Calculated properties

optB88-vdW//r2SCAN+rVV10 predicts that the reaction [C2H3O2]* + HfCp(OMe)3 → OMe* + [C2H3O2]Hf(C5H5)(OMe)2* (HfCp(OMe)3 = (cyclopentadienyl)trimethoxohafnium) at a full inhibitor layer of acetic acid (bound by AcOH → C2H3O2* + ½ H2; 7.4 per nm²) on clean tungsten (110) surface (surface cell area 1.48 nm²) (remark: not checked against measurements; from a constrained structure, not a true saddle) has a transition-state energy relative to the separated reactants of 4.66 eV and a transition-state energy relative to the adsorbed state of 5.36 eV. HISS gives H_i near the a-HfO2/a-InGaZn4O7 interface (depth of 0.7 Å in amorphous HfO2 from interface 2, 1 O neighbor(s) in charge state +1, 1 In and 1 Zn neighbor(s) in charge state -1) (remark: one site in one model; one charge is only metastable; its depth differs with its charge; the same calculation in HSE06 missed its lab check) a thermodynamic charge-state transition energy (+1/-1) measured from the valence band top of amorphous InGaZn4O7 of 4.10 eV. HSE06 (partly with r2SCAN force constants) + T-matrix and Boltzmann transport predicts that H on C's site in C (Fd-3m) (charge +1, H relaxed off the site, no free-carrier scattering, 1e20 defects/cm³) (remark: the same calculation in r2SCAN missed its lab check on dopants that give free carriers; from a small supercell, whose images affect the defect strongly) has a defect contribution to the mean phonon scattering rate at 4 THz of 0.58 ns⁻¹, a defect contribution to the mean phonon scattering rate at 6 THz of 3.3 ns⁻¹, a defect contribution to the mean phonon scattering rate at 8 THz of 12 ns⁻¹, a defect contribution to the mean phonon scattering rate at 12 THz of 120 ns⁻¹, a defect contribution to the mean phonon scattering rate at 16 THz of 190 ns⁻¹ and a defect contribution to the mean phonon scattering rate at 24 THz of 130 ns⁻¹. ωB97X-D3(BJ) predicts that gaseous SH(NEtMe)⁺ (doublet, cation of: (ethylmethylamido)hydridosulfur) has a central atom–ligand distance d(S–H) of 1.348 Å, a S–N distance of 1.630 Å and an angle H-S-N of 97 deg.